DFT results

compound; symmetry; method; lattice thermal conductivity (κ_xx + κ_yy + κ_zz)/3 at 300 K (r2SCAN, BTE) [W/(m K)]; κ_lat along the lowest-conductivity axis (T = 300 K, BTE, r²SCAN) [W/(m K)]; ratio of largest to smallest principal lattice thermal conductivity at 300 K from the phonon Boltzmann equation at the r²SCAN level; mean phonon Γ/ω at 300 K (r2SCAN BTE) [%]; coherence fraction κ_C/(κ_P + κ_C) at 300 K from r2SCAN BTE calculations [%]
Ag2ZnSiS4; Pc; Boltzmann equation in r2SCAN; 0.60; 0.58; 1.08; 4.20; 21.20